DFT results

* hydroxylated (101) face of α-cristobalite (SiO₂) bearing 4.9 Q³ silanols per nm², etch step (*O)SiF3 + HF(g) + MeOH(g) → *OH + CH3OH(g) + SiF4(g) (HF breaking the last Si-O back bond, with MeOH as the proton's relay; once the site has reacted with 2 HF), 1.63 nm² supercell: HSE06-D3(BJ)//r2SCAN+rVV10 (remark: not checked against measurements) co-adsorption energy of both molecules before reaction (negative if bound) -1.19 eV, reaction energy (from the separated reactants to the separated products) -0.01 eV, reaction energy (from the separated reactants to the separated products, at the best site found) -0.10 eV, reaction energy (from the separated reactants to the adsorbed products, before desorption) -1.11 eV, desorption energy of both gaseous products 1.10 eV